Crystal	Space group	Theory	Modulus of rigidity (G) [GPa]	Elastic modulus (E) [GPa]
CaB2C2	I4/mcm, No. 140	r²SCAN	103	248
LiAlSiTe4	I-4, No. 82	r²SCAN	14	36
Mg4O	R-3m, No. 166	r²SCAN	33	84
Mg16Cr3S19	R3, No. 146	r²SCAN	57	138
ZnAl4	I4/m, No. 87	r²SCAN	34	89
LiSi11B6	Cmce, No. 64	r²SCAN	78	189
Be3AlTi4N7	P3m1, No. 156	GGA-PBEsol	171	418
Tl2CdSiS4	I-42m	r2SCAN+rVV10	14	38
Rb4Bi4O11F	P4/mmm, No. 123	r2SCAN+rVV10	78	189
Hg2In4O2SeS4Cl2	Pm, No. 6	r2SCAN+rVV10	15	41